Computed values

crystal, space group, system, theory, barrier for electrons from GaAs by HSE06 at the most stable face [eV], barrier for holes from GaAs by HSE06 at the most stable face [eV], limiting barrier from GaAs by HSE06 [eV]
YInF6, "P-6, no. 174", "(10-10) slab, against: GaAs", "band alignment (HSE06, as a correction to r2SCAN+rVV10)", -0.07, 5.79, -0.07